Computed values

When Y7Co2S2 [Imm2] is calculated with DFT (r2SCAN), the volume is 23.9 A^3/atom.